| Compound | System | Method | Remark | Thermochemical threshold energy at 0 K [eV] |
|---|---|---|---|---|
| gas-phase dissociative electron attachment e⁻ + GaMe3(OMe2) → GaMe3⁻ + Me2O | - | r²SCAN-D4//ωB97X-D3(BJ) | not checked against measurements | 0.58 |
| gas-phase dissociative electron attachment e⁻ + VO(OiPr)2 → VO(OiPr)⁻ + OiPr | - | PBE0-D3(BJ)//ωB97X-D3(BJ) | not checked against measurements | 2.86 |
| dissociative ionization of gaseous TaClBr into TaCl + Br⁺ + 2 e⁻ by electron impact | - | B2GP-PLYP-D3(BJ)//ωB97X-D3(BJ) | not checked against measurements; includes a large, rough spin-orbit shift; a ground state's spin is unsure; spin-contaminated | 16.19 |
| gas-phase dissociative electron attachment e⁻ + Nb(NtBu)H → Nb(NtBu) + H⁻ | - | ωB97M-V//ωB97X-D3(BJ) | not checked against measurements | 2.13 |
| gas-phase ion-pair formation e⁻ + InMe(SH) → In(SH)⁺ + CH3⁻ + e⁻ | - | ωB97M-V//ωB97X-D3(BJ) | not checked against measurements | 9.33 |
| gas-phase dissociative ionization e⁻ + AlF3(thf) → AlF3⁺ + THF + 2 e⁻ | thf: tetrahydrofuran | PBE0-D3(BJ)//ωB97X-D3(BJ) | not checked against measurements | 15.60 |
| gas-phase dissociative ionization e⁻ + Ti(MeCp)Cl3 → TiCl3⁺ + MeCp + 2 e⁻ | - | B2GP-PLYP-D3(BJ)//ωB97X-D3(BJ) | not checked against measurements | 12.33 |
| gas-phase dissociative electron attachment e⁻ + SnF(dmamp) → SnF + dmamp⁻ | dmamp: 1-dimethylamino-2-methyl-2-propoxo | ωB97M-V//ωB97X-D3(BJ) | not checked against measurements | 2.39 |
| the gas-phase dissociative ionization e⁻ + ScBr2(NH2) → ScBr(NH2) + Br⁺ + 2 e⁻ | - | B2GP-PLYP-D3(BJ)//ωB97X-D3(BJ) | not checked against measurements | 16.42 |
| gas-phase dissociative electron attachment e⁻ + TeMe(NCO) → Te(NCO)⁻ + CH3 | - | r²SCAN-D4//ωB97X-D3(BJ) | not checked against measurements | -0.28 |
| gas-phase dissociative attachment (e + ScCl2(NCO) → NCO + ScCl2⁻) | - | B2GP-PLYP-D3(BJ)//ωB97X-D3(BJ) | not checked against measurements | 3.89 |
| the gas-phase ion-pair formation e⁻ + GaH3(PH3) → GaH2(PH3)⁺ + H⁻ + e⁻ | - | ωB97M-V//ωB97X-D3(BJ) | not checked against measurements | 8.56 |
| e + LuBr2 → Br + LuBr+ + 2e (dissociative ionization, gas phase) | - | B2GP-PLYP-D3(BJ)//ωB97X-D3(BJ) | not checked against measurements | 10.73 |
| gas-phase EI fragmentation pathway TiCl2(NH2)2 + e⁻ → [TiCl2(NH2)]⁺ + NH2 + 2e⁻ | - | B2GP-PLYP-D3(BJ)//ωB97X-D3(BJ) | not checked against measurements | 11.45 |
| gas-phase ion-pair process e⁻ + CH3CO → CO⁺ + CH3⁻ + e⁻ | parent molecule: acetyl radical | PBE0-D3(BJ)//ωB97X-D3(BJ) | not checked against measurements | 14.82 |
| dissociative electron ionisation of isolated SiH(NSi2H6) (products: SiH, rearranged NSi2H6⁺, 2 e⁻) | - | CCSD(T)//ωB97X-D3(BJ) | not checked against measurements | 10.44 |
| Ni(PF3)⁻ formation from gaseous Ni(CO)(PF3) by electron-induced dipolar dissociation with loss of CO⁺ | - | PBE0-D3(BJ)//ωB97X-D3(BJ) | not checked against measurements | 15.09 |
| Br⁻ formation from gaseous GeBrI by electron-induced ion-pair dissociation, leaving GeI⁺ | - | B2GP-PLYP-D3(BJ)//ωB97X-D3(BJ) | not checked against measurements | 7.27 |
| gas-phase dissociative electron attachment e⁻ + AsH2(SiMe3) → AsH2 + SiMe3⁻ | - | r²SCAN-D4//ωB97X-D3(BJ) | not checked against measurements | 2.12 |
| the gas-phase ion-pair formation e⁻ + Pt(CO)2 → Pt(CO)⁻ + CO⁺ + e⁻ | - | r²SCAN-D4//ωB97X-D3(BJ) | not checked against measurements | 14.85 |
| the gas-phase dissociative ionization e⁻ + V(OH)3 → V(OH)2 + OH⁺ + 2 e⁻ | - | B2GP-PLYP-D3(BJ)//ωB97X-D3(BJ) | not checked against measurements | 16.78 |
| the gas-phase dissociative electron attachment e⁻ + MoCl2(OEt) → MoCl2⁻ + OEt | - | r²SCAN-D4//ωB97X-D3(BJ) | not checked against measurements; a structure keeps a stray imaginary mode | 1.45 |
| the gas-phase dissociative ionization e⁻ + HfF4(PH3) → HfF3(PH3)⁺ + F + 2 e⁻ | - | B2GP-PLYP-D3(BJ)//ωB97X-D3(BJ) | not checked against measurements | 13.00 |
| the gas-phase dissociative ionization e⁻ + AlH3(NH3) → AlH3⁺ + NH3 + 2 e⁻ | - | r²SCAN-D4//ωB97X-D3(BJ) | not checked against measurements | 11.36 |